DFT results

DFT-r2SCAN predicts that the strontium gold sulfide Sr6Au2S (Pnnm) has an atomic volume of 40.5 Å³/atom.

r2SCAN+rVV10 gives the cobalt niobium selenide CoNb3Se8 (Pmm2) an atomic volume of 21.3 Å³/atom.

r2SCAN+rVV10 predicts that C8H8Cl4N4Zn (Cmcm) has a C11 of 46.4 GPa, a C12 of 12.8 GPa, a C13 of 14.2 GPa, a C22 of 23.6 GPa, a C23 of 17.4 GPa and a C33 of 22.4 GPa.

r2SCAN+rVV10 shifted to the HSE06 gap predicts that the francium lithium plutonium bromide Fr2LiPuBr6 (Fm-3m) has a n(0) of 1.75, an ε_∞ of 3.07, a refractive index at a wavelength of 589 nm of 1.78, an Abbe no. of 43, an optical absorption edge at 1 μm⁻¹ (direct transitions only) of 3.73 eV and a computed absorption threshold measured from the band-gap energy of 0.37 eV.

DFT-r2SCAN gives the scandium tungsten carbide ScWC2 (P63/mmc) an unscreened Drude plasma frequency ħω_p of 4.26 eV, a lowest principal unscreened plasma frequency of 3.45 eV, a position of the lowest plasmon resonance of 17.12 eV, an α_s (opaque sample) of 55 %, a T_lum (film thickness 10 nm) of 41 % and an energy width ΔE of the hyperbolic window of 0.00 eV.

DFT-r2SCAN gives Hf3Zr3In2 (Pmmm) a C44 of 75.4 GPa, a C55 of 80.7 GPa and a C66 of 85.3 GPa.

r2SCAN+rVV10 predicts that CsScGe2Br8 (P-3) has a formation energy from the elements of -1.27 eV atom⁻¹.

r2SCAN+rVV10 predicts that Bi(HSeO3)(SeO3) (Cmc21) has a modulus of rigidity of 7.5 GPa, a Young's modulus of elasticity of 19.0 GPa, a Poisson's ratio σ of 0.27, a ρ of 4.69 g/cc, a bulk modulus (K) of 11.6 GPa and a universal elastic anisotropy index of 14.